DFT results

Task: estimate the a learned potential, harmonic, on a structure that the potential relaxed and DFT didn't result for Ca8Cr3RhV4O24 (P-1).
Answer: frequency of the softest zone-centre optic mode with a machine-learning interatomic potential (negative when imaginary) 83 cm⁻¹, maximum phonon frequency at Γ from a machine-learned interatomic potential (no NAC) 778 cm⁻¹, minimum phonon frequency over cell-doubling q-points with a machine-learned interatomic potential (negative values denote imaginary frequencies) 76 cm⁻¹, largest imaginary phonon frequency from a machine-learning potential (given as negative, 0 if none) 0 cm⁻¹, highest phonon frequency from a machine-learned interatomic potential 782 cm⁻¹ and average vibrational frequency calculated with a machine-learned force field 360 cm⁻¹

Q: What does a learned potential, harmonic, on a structure that the potential relaxed and DFT didn't give for BeHf6I12 (R-3) (element: Be)?
A: The frequency of the softest zone-centre optic mode with a machine-learning interatomic potential (negative when imaginary) is 46 cm⁻¹, the maximum phonon frequency at Γ from a machine-learned interatomic potential (no NAC) is 672 cm⁻¹, the minimum phonon frequency over cell-doubling q-points with a machine-learned interatomic potential (negative values denote imaginary frequencies) is 27 cm⁻¹, the largest imaginary phonon frequency from a machine-learning potential (given as negative, 0 if none) is 0 cm⁻¹, the highest phonon frequency from a machine-learned interatomic potential is 673 cm⁻¹ and the average vibrational frequency calculated with a machine-learned force field is 131 cm⁻¹.